{"compound": "ZrVO4F", "space_group": "C2/m, monoclinic", "system": "Hf replacing vanadium, 1-in-4 replacement", "method": "r²SCAN", "net spin moment of the cell [μB]": 1, "largest spin moment on one atom [μB]": 0.404}
{"compound": "tetragonal SrCuO2", "system": "Sb replacing Cu, doped with 25% antimony", "method": "GGA-PBEsol", "remark": "doubtful: the average over energy may be far from the value at the Fermi level itself, and can even change the other way", "density of states within about 0.4 eV of the Fermi level [states/eV per atom]": 0.170}
{"compound": "CoPt", "system": "(001)-cut slab, thickness t ≈ 7 Å", "method": "optPBE-vdW", "density of states within about 0.2 eV of the Fermi level [states/eV per atom]": 1.218, "spin polarisation near the Fermi level [%]": -56.26, "largest spin moment on one atom [μB]": 1.834}
{"compound": "Ta4OsRu3", "space_group": "C2", "method": "rMS-RPBEl", "density of states within about 0.4 eV of the Fermi level [states/eV per atom]": 0.674}
{"compound": "InGaSe2", "space_group": "Pmm2", "method": "r2SCAN+D3(BJ)", "volume [Å³/atom]": 27.2}
{"compound": "Sc3PtNi2", "space_group": "P4/mmm", "method": "AM05", "density of states within about 0.4 eV of the Fermi level [states/eV per atom]": 0.677}
{"compound": "CdSnSb2", "space_group": "I-42d", "method": "GGA-PBEsol", "bulk modulus [GPa]": 43}
{"compound": "V4Pd", "space_group": "Fmmm, orthorhombic", "method": "SevenNet-l3i5 (machine-learned potential)", "volume [Å³/atom]": 13.8}